Calculated properties

## gaseous Au(OH), name: hydroxogold
G0W0@ωB97X-D3(BJ)//ωB97X-D3(BJ) results
remark: not checked against measurements
ionisation energy of occupied level 7, counted from the highest, degenerate levels grouped: 15.7 eV
ionisation energy of occupied level 8, counted from the highest, degenerate levels grouped: 29.4 eV

## gaseous Si(CF3)4, name: tetrakis(trifluoromethyl)silane
G0W0@ωB97X-D3(BJ)//ωB97X-D3(BJ) results
remark: not checked against measurements
ionisation energy of occupied level 7, counted from the highest, degenerate levels grouped: 20.3 eV
ionisation energy of occupied level 8, counted from the highest, degenerate levels grouped: 20.9 eV
ionisation energy of occupied level 9, counted from the highest, degenerate levels grouped: 22.3 eV
ionisation energy of occupied level 10, counted from the highest, degenerate levels grouped: 24.3 eV
ionisation energy of occupied level 11, counted from the highest, degenerate levels grouped: 25.0 eV
ionisation energy of occupied level 12, counted from the highest, degenerate levels grouped: 39.0 eV

## gaseous W(PF3)2, name: bis(trifluorophosphine)tungsten
G0W0@ωB97X-D3(BJ)//ωB97X-D3(BJ) results
remark: not checked against measurements
ionisation energy of occupied level 7, counted from the highest, degenerate levels grouped: 13.7 eV
ionisation energy of occupied level 8, counted from the highest, degenerate levels grouped: 15.2 eV
ionisation energy of occupied level 9, counted from the highest, degenerate levels grouped: 15.6 eV
ionisation energy of occupied level 10, counted from the highest, degenerate levels grouped: 16.7 eV
ionisation energy of occupied level 11, counted from the highest, degenerate levels grouped: 17.6 eV
ionisation energy of occupied level 12, counted from the highest, degenerate levels grouped: 18.3 eV

## gaseous SiCpH, name: (cyclopentadienyl)hydridosilicon
G0W0@ωB97X-D3(BJ)//ωB97X-D3(BJ) results
ionisation energy of occupied level 7, counted from the highest, degenerate levels grouped: 14.1 eV
ionisation energy of occupied level 8, counted from the highest, degenerate levels grouped: 16.1 eV
ionisation energy of occupied level 9, counted from the highest, degenerate levels grouped: 17.8 eV
ionisation energy of occupied level 10, counted from the highest, degenerate levels grouped: 18.4 eV

## gaseous AlMe2(OH2), name: aquadimethylaluminium
G0W0@ωB97X-D3(BJ)//ωB97X-D3(BJ) results
remark: not checked against measurements
ionisation energy of occupied level 7, counted from the highest, degenerate levels grouped: 13.5 eV
ionisation energy of occupied level 8, counted from the highest, degenerate levels grouped: 15.1 eV
ionisation energy of occupied level 9, counted from the highest, degenerate levels grouped: 17.5 eV
ionisation energy of occupied level 10, counted from the highest, degenerate levels grouped: 20.9 eV
ionisation energy of occupied level 11, counted from the highest, degenerate levels grouped: 21.4 eV
ionisation energy of occupied level 12, counted from the highest, degenerate levels grouped: 34.5 eV

## gaseous TMCTS, name: 2,4,6,8-tetramethylcyclotetrasiloxane
G0W0@ωB97X-D3(BJ)//ωB97X-D3(BJ) results
ionisation energy of occupied level 7, counted from the highest, degenerate levels grouped: 12.7 eV
ionisation energy of occupied level 8, counted from the highest, degenerate levels grouped: 12.9 eV
ionisation energy of occupied level 9, counted from the highest, degenerate levels grouped: 13.4 eV
ionisation energy of occupied level 10, counted from the highest, degenerate levels grouped: 13.7 eV
ionisation energy of occupied level 11, counted from the highest, degenerate levels grouped: 13.7 eV
ionisation energy of occupied level 12, counted from the highest, degenerate levels grouped: 14.1 eV

## gaseous MnOBr, name: bromooxomanganese
G0W0@ωB97X-D3(BJ)//ωB97X-D3(BJ) results
remark: not checked against measurements; spin-contaminated
ionisation energy of occupied level 7, counted from the highest, degenerate levels grouped: 12.4 eV
ionisation energy of occupied level 8, counted from the highest, degenerate levels grouped: 13.6 eV
ionisation energy of occupied level 9, counted from the highest, degenerate levels grouped: 13.9 eV
ionisation energy of occupied level 10, counted from the highest, degenerate levels grouped: 14.1 eV
ionisation energy of occupied level 11, counted from the highest, degenerate levels grouped: 14.2 eV
ionisation energy of occupied level 12, counted from the highest, degenerate levels grouped: 14.5 eV

## gaseous IrOCl4, name: tetrachlorooxoiridium
G0W0@ωB97X-D3(BJ)//ωB97X-D3(BJ) results
remark: not checked against measurements
ionisation energy of occupied level 7, counted from the highest, degenerate levels grouped: 11.9 eV
ionisation energy of occupied level 8, counted from the highest, degenerate levels grouped: 12.9 eV
ionisation energy of occupied level 9, counted from the highest, degenerate levels grouped: 13.6 eV
ionisation energy of occupied level 10, counted from the highest, degenerate levels grouped: 14.1 eV
ionisation energy of occupied level 11, counted from the highest, degenerate levels grouped: 15.2 eV
ionisation energy of occupied level 12, counted from the highest, degenerate levels grouped: 15.6 eV

## gaseous LaEt2(NH2), name: amidodiethyllanthanum
G0W0@ωB97X-D3(BJ)//ωB97X-D3(BJ) results
remark: not checked against measurements
ionisation energy of occupied level 7, counted from the highest, degenerate levels grouped: 14.3 eV
ionisation energy of occupied level 8, counted from the highest, degenerate levels grouped: 14.8 eV
ionisation energy of occupied level 9, counted from the highest, degenerate levels grouped: 15.0 eV
ionisation energy of occupied level 10, counted from the highest, degenerate levels grouped: 19.3 eV
ionisation energy of occupied level 11, counted from the highest, degenerate levels grouped: 23.0 eV
ionisation energy of occupied level 12, counted from the highest, degenerate levels grouped: 23.1 eV

## gaseous triazole, name: 1,2,4-triazole
G0W0@ωB97X-D3(BJ)//ωB97X-D3(BJ) results
ionisation energy of occupied level 7, counted from the highest, degenerate levels grouped: 16.3 eV
ionisation energy of occupied level 8, counted from the highest, degenerate levels grouped: 19.1 eV

## gaseous ZrH3(SH), name: trihydrido(sulfanyl)zirconium
G0W0@ωB97X-D3(BJ)//ωB97X-D3(BJ) results
remark: not checked against measurements
ionisation energy of occupied level 7, counted from the highest, degenerate levels grouped: 37.9 eV

## gaseous IrH(PF3)3, name: hydridotris(trifluorophosphine)iridium
G0W0@ωB97X-D3(BJ)//ωB97X-D3(BJ) results
remark: not checked against measurements
ionisation energy of occupied level 7, counted from the highest, degenerate levels grouped: 15.8 eV
ionisation energy of occupied level 8, counted from the highest, degenerate levels grouped: 16.0 eV
ionisation energy of occupied level 9, counted from the highest, degenerate levels grouped: 16.1 eV
ionisation energy of occupied level 10, counted from the highest, degenerate levels grouped: 16.6 eV
ionisation energy of occupied level 11, counted from the highest, degenerate levels grouped: 16.8 eV
ionisation energy of occupied level 12, counted from the highest, degenerate levels grouped: 17.8 eV

## gaseous PhSH, name: benzenethiol
G0W0@ωB97X-D3(BJ)//ωB97X-D3(BJ) results
ionisation energy of occupied level 7, counted from the highest, degenerate levels grouped: 13.2 eV
ionisation energy of occupied level 8, counted from the highest, degenerate levels grouped: 14.6 eV
ionisation energy of occupied level 9, counted from the highest, degenerate levels grouped: 15.6 eV
ionisation energy of occupied level 10, counted from the highest, degenerate levels grouped: 15.9 eV
ionisation energy of occupied level 11, counted from the highest, degenerate levels grouped: 17.3 eV
ionisation energy of occupied level 12, counted from the highest, degenerate levels grouped: 19.4 eV

## gaseous TaCl5, name: tantalum pentachloride
G0W0@ωB97X-D3(BJ)//ωB97X-D3(BJ) results
remark: not checked against measurements
ionisation energy of occupied level 7, counted from the highest, degenerate levels grouped: 15.1 eV
ionisation energy of occupied level 8, counted from the highest, degenerate levels grouped: 24.9 eV
ionisation energy of occupied level 9, counted from the highest, degenerate levels grouped: 25.4 eV
ionisation energy of occupied level 10, counted from the highest, degenerate levels grouped: 26.0 eV

## gaseous MoBr2(CO), name: dibromo(carbonyl)molybdenum
G0W0@ωB97X-D3(BJ)//ωB97X-D3(BJ) results
remark: not checked against measurements
ionisation energy of occupied level 7, counted from the highest, degenerate levels grouped: 11.0 eV
ionisation energy of occupied level 8, counted from the highest, degenerate levels grouped: 11.3 eV
ionisation energy of occupied level 9, counted from the highest, degenerate levels grouped: 11.7 eV
ionisation energy of occupied level 10, counted from the highest, degenerate levels grouped: 12.2 eV
ionisation energy of occupied level 11, counted from the highest, degenerate levels grouped: 12.3 eV
ionisation energy of occupied level 12, counted from the highest, degenerate levels grouped: 12.7 eV

## gaseous HfCpCl3, name: trichloro(cyclopentadienyl)hafnium
G0W0@ωB97X-D3(BJ)//ωB97X-D3(BJ) results
remark: not checked against measurements
ionisation energy of occupied level 7, counted from the highest, degenerate levels grouped: 14.7 eV
ionisation energy of occupied level 8, counted from the highest, degenerate levels grouped: 14.8 eV
ionisation energy of occupied level 9, counted from the highest, degenerate levels grouped: 18.5 eV
ionisation energy of occupied level 10, counted from the highest, degenerate levels grouped: 19.0 eV
ionisation energy of occupied level 11, counted from the highest, degenerate levels grouped: 23.6 eV
ionisation energy of occupied level 12, counted from the highest, degenerate levels grouped: 24.1 eV

## gaseous ZnPh, name: phenylzinc
G0W0@ωB97X-D3(BJ)//ωB97X-D3(BJ) results
remark: not checked against measurements
ionisation energy of occupied level 7, counted from the highest, degenerate levels grouped: 13.4 eV
ionisation energy of occupied level 8, counted from the highest, degenerate levels grouped: 14.4 eV
ionisation energy of occupied level 9, counted from the highest, degenerate levels grouped: 14.7 eV
ionisation energy of occupied level 10, counted from the highest, degenerate levels grouped: 15.3 eV
ionisation energy of occupied level 11, counted from the highest, degenerate levels grouped: 16.6 eV
ionisation energy of occupied level 12, counted from the highest, degenerate levels grouped: 16.8 eV

## gaseous LaFCl2, name: dichlorofluorolanthanum
G0W0@ωB97X-D3(BJ)//ωB97X-D3(BJ) results
remark: not checked against measurements
ionisation energy of occupied level 7, counted from the highest, degenerate levels grouped: 26.7 eV
ionisation energy of occupied level 8, counted from the highest, degenerate levels grouped: 27.5 eV
ionisation energy of occupied level 9, counted from the highest, degenerate levels grouped: 27.6 eV
ionisation energy of occupied level 10, counted from the highest, degenerate levels grouped: 35.2 eV

## gaseous RuH2(CO), name: carbonyldihydridoruthenium
G0W0@ωB97X-D3(BJ)//ωB97X-D3(BJ) results
remark: not checked against measurements
ionisation energy of occupied level 7, counted from the highest, degenerate levels grouped: 33.8 eV

## gaseous CHBrI2, name: bromodiiodomethane
G0W0@ωB97X-D3(BJ)//ωB97X-D3(BJ) results
ionisation energy of occupied level 7, counted from the highest, degenerate levels grouped: 15.5 eV
ionisation energy of occupied level 8, counted from the highest, degenerate levels grouped: 19.8 eV

## gaseous CrO2(OH)2, name: dihydroxodioxochromium
G0W0@ωB97X-D3(BJ)//ωB97X-D3(BJ) results
remark: not checked against measurements
ionisation energy of occupied level 7, counted from the highest, degenerate levels grouped: 15.5 eV
ionisation energy of occupied level 8, counted from the highest, degenerate levels grouped: 17.8 eV
ionisation energy of occupied level 9, counted from the highest, degenerate levels grouped: 29.3 eV
ionisation energy of occupied level 10, counted from the highest, degenerate levels grouped: 31.4 eV

## gaseous FeH(CO), name: carbonylhydridoiron
G0W0@ωB97X-D3(BJ)//ωB97X-D3(BJ) results
remark: not checked against measurements
ionisation energy of occupied level 7, counted from the highest, degenerate levels grouped: 16.0 eV
ionisation energy of occupied level 8, counted from the highest, degenerate levels grouped: 16.1 eV
ionisation energy of occupied level 9, counted from the highest, degenerate levels grouped: 16.3 eV
ionisation energy of occupied level 10, counted from the highest, degenerate levels grouped: 19.4 eV
ionisation energy of occupied level 11, counted from the highest, degenerate levels grouped: 35.2 eV

## gaseous Se(NHMe)2, name: bis(methylamido)selenium
G0W0@ωB97X-D3(BJ)//ωB97X-D3(BJ) results
ionisation energy of occupied level 7, counted from the highest, degenerate levels grouped: 14.7 eV
ionisation energy of occupied level 8, counted from the highest, degenerate levels grouped: 15.1 eV
ionisation energy of occupied level 9, counted from the highest, degenerate levels grouped: 15.3 eV
ionisation energy of occupied level 10, counted from the highest, degenerate levels grouped: 16.1 eV
ionisation energy of occupied level 11, counted from the highest, degenerate levels grouped: 16.9 eV

## gaseous CHF2Br, name: bromodifluoromethane
G0W0@ωB97X-D3(BJ)//ωB97X-D3(BJ) results
ionisation energy of occupied level 7, counted from the highest, degenerate levels grouped: 18.6 eV
ionisation energy of occupied level 8, counted from the highest, degenerate levels grouped: 19.8 eV